{"compound": "rhombohedral GeSiCSn(11-20) surface", "space_group": "#160", "system": "5.7 Å thick film", "method": "PBE", "density of states within about 0.2 eV of the Fermi level [states/eV per atom]": 0.478}
{"compound": "1T-VTe2", "space_group": "P-3m1", "system": "sheet, 2 layers", "method": "PBE+D3(BJ)", "density of states within about 0.2 eV of the Fermi level [states/eV per atom]": 0.655, "spin polarisation near the Fermi level [%]": -9.29, "largest spin moment on one atom [μB]": 0.680}
{"compound": "rhombohedral SnIn3Au2(11-20) surface", "space_group": "#160", "system": "9.3 Å thick film", "method": "PBEsol", "density of states within about 0.2 eV of the Fermi level [states/eV per atom]": 0.470}
{"compound": "monoclinic Ir2Co", "space_group": "#15", "method": "r2SCAN", "density of states within about 0.2 eV of the Fermi level [states/eV per atom]": 1.096, "spin polarisation near the Fermi level [%]": -2.24}
{"compound": "orthorhombic NiPtGe2", "space_group": "#31", "method": "WC", "density of states within about 0.2 eV of the Fermi level [states/eV per atom]": 0.299}
{"compound": "tetragonal MoNb(110) surface", "space_group": "#141", "system": "9.0 Å thick film", "method": "PBE", "remark": "doubtful: the average over energy may be far from the value at the Fermi level itself, and can even change the other way", "density of states within about 0.2 eV of the Fermi level [states/eV per atom]": 0.860}
{"compound": "AgAl3", "space_group": "C2/m", "system": "(001) surface, 14.4 Å film", "method": "PBEsol", "remark": "doubtful: the k-mesh, or the interpolation on it, may be too coarse", "density of states within about 0.2 eV of the Fermi level [states/eV per atom]": 0.348}
{"compound": "orthorhombic NiTiSi(001) surface", "system": "10.5 Å thick film", "method": "LDA", "density of states within about 0.2 eV of the Fermi level [states/eV per atom]": 0.833}
{"compound": "rhombohedral Hg2STe", "space_group": "#160", "method": "PBE", "density of states within about 0.2 eV of the Fermi level [states/eV per atom]": 0.080}
{"compound": "trigonal SnSi2Ge3", "space_group": "#156", "method": "PBE", "density of states within about 0.2 eV of the Fermi level [states/eV per atom]": 0.059}
{"compound": "FeMn", "space_group": "P4/mmm", "system": "(101) surface, 11.9 Å film", "method": "PBEsol", "remark": "doubtful", "density of states within about 0.2 eV of the Fermi level [states/eV per atom]": 1.356}
{"compound": "orthorhombic NiCoFe2", "space_group": "#47", "method": "RPBE", "density of states within about 0.2 eV of the Fermi level [states/eV per atom]": 0.991, "spin polarisation near the Fermi level [%]": -69.55, "largest spin moment on one atom [μB]": 2.701}
{"compound": "monoclinic PtHfSe3Te", "space_group": "#6", "system": "atomically thin sheet, 1L", "method": "PBEsol", "remark": "doubtful", "density of states within about 0.2 eV of the Fermi level [states/eV per atom]": 0.160}
{"compound": "trigonal K2Ge2CS", "space_group": "#156", "method": "PBEsol+D3(BJ)", "density of states within about 0.2 eV of the Fermi level [states/eV per atom]": 0.707}
{"compound": "tetragonal BiCe2O2(101) surface", "space_group": "#139", "system": "7.6 Å thick film", "method": "PBEsol", "remark": "doubtful", "density of states within about 0.2 eV of the Fermi level [states/eV per atom]": 2.093, "spin polarisation near the Fermi level [%]": 91.94}
{"compound": "vanadium dioxide(R)", "system": "(100) surface plane, 6.8 Å thick film", "method": "PBEsol", "density of states within about 0.2 eV of the Fermi level [states/eV per atom]": 0.428, "spin polarisation near the Fermi level [%]": 74.59, "largest spin moment on one atom [μB]": 1.126}
{"compound": "orthorhombic MoSi2C3(010) surface", "space_group": "#44", "system": "14.5 Å thick film", "method": "LDA", "density of states within about 0.2 eV of the Fermi level [states/eV per atom]": 0.380}
{"compound": "hexagonal CoTiSi(10-10) surface", "space_group": "#189", "system": "20.6 Å thick film", "method": "PBEsol", "density of states within about 0.2 eV of the Fermi level [states/eV per atom]": 0.849}
{"compound": "hcp magnesium(0001) surface", "space_group": "#194", "system": "15.4 Å thick film", "method": "PBE", "remark": "doubtful: the k-mesh, or the interpolation on it, may be too coarse", "density of states within about 0.2 eV of the Fermi level [states/eV per atom]": 0.460}
{"compound": "orthorhombic indium antimonide(010) surface", "space_group": "#59", "system": "12.2 Å thick film", "method": "r2SCAN+D3(BJ)", "density of states within about 0.2 eV of the Fermi level [states/eV per atom]": 0.538}
{"compound": "rhombohedral nickel(II) sulfide(11-20) surface", "system": "18.8 Å thick film", "method": "PBEsol", "density of states within about 0.2 eV of the Fermi level [states/eV per atom]": 0.451}
{"compound": "monoclinic PdCo3Ge4(100) surface", "space_group": "#12", "system": "17.3 Å thick film", "method": "PBE", "density of states within about 0.2 eV of the Fermi level [states/eV per atom]": 0.702}
{"compound": "monoclinic FeMnP2S6", "space_group": "#5", "system": "atomically thin sheet, 1L", "method": "r2SCAN+rVV10", "density of states within about 0.2 eV of the Fermi level [states/eV per atom]": 0.414, "spin polarisation near the Fermi level [%]": -89.16, "largest spin moment on one atom [μB]": 4.335}
{"compound": "gamma-molybdenum monocarbide(11-20) surface", "system": "10.1 Å thick film", "method": "r2SCAN", "density of states within about 0.2 eV of the Fermi level [states/eV per atom]": 0.397}